ordered SnSe0.5S0.5 (No. 123); DFT (LDA) (remark: doubtful: the cell and its end members may not have kept one structure); mixing energy relative to SnSe and SnS in the Fm-3m structure 13.73 meV atom⁻¹